trigonal Ca3N2 (space group P-3m1) / PET-MAD-S 1.6 (machine-learned potential) / enthalpy of formation -0.88 eV atom⁻¹ [experimental value: Ca3N2 (Ia-3): formation enthalpy -439.3 kJ/mol (single crystal, 298 K)]
hexagonal CrTi3Zr2 (space group P6_3/mmc) / HSE06 hybrid DFT / enthalpy of formation 0.28 eV atom⁻¹
monoclinic InVO4 (space group C2/m) / HSE06 hybrid DFT / enthalpy of formation -2.11 eV atom⁻¹
orthorhombic Au6Ge5In2Sn3Sr4 (space group Fmm2) / optPBE-vdW / enthalpy of formation -0.48 eV atom⁻¹
trigonal In2NTi6 (space group P-3m1) / r2SCAN meta-GGA / enthalpy of formation -0.66 eV atom⁻¹
cubic AuW3 (space group Pm-3n) / r2SCAN+SOC (remark: doubtful: it includes the strain energy of another functional's geometry) / enthalpy of formation 0.37 eV atom⁻¹
monoclinic BeMg2SeTe2 (space group Cm) / HSE06 hybrid DFT / enthalpy of formation -0.87 eV atom⁻¹
trigonal Cd4MgTe6Zn (space group P3m1) / r2SCAN meta-GGA / enthalpy of formation -0.63 eV atom⁻¹
orthorhombic Ir2Ti (space group Cmmm) / PET-OMAD-S (machine-learned potential) / enthalpy of formation -0.78 eV atom⁻¹
Sr2CuGe2 (space group C2/m) / r2SCAN meta-GGA / enthalpy of formation -0.55 eV atom⁻¹
orthorhombic AsBiCa2Mg (space group Cmc2_1) / DFT (PBEsol) / enthalpy of formation -0.91 eV atom⁻¹
orthorhombic Cd2Mg2SeTe3 (space group Amm2) / DFT-LDA / enthalpy of formation -0.60 eV atom⁻¹
rhombohedral Al5PSb4 (space group R3m) / N12 (remark: doubtful: it includes the strain energy of another functional's geometry) / enthalpy of formation -0.05 eV atom⁻¹
hexagonal Al4BaO7 (space group P6_3/m) / HSE06 hybrid DFT / enthalpy of formation -3.16 eV atom⁻¹
hexagonal Ir6MnW (space group P-6m2) / vdW-DF2 (remark: not the ground state) / enthalpy of formation -0.23 eV atom⁻¹
monoclinic FrPbSb (space group C2/m) / r2SCAN meta-GGA / enthalpy of formation -0.44 eV atom⁻¹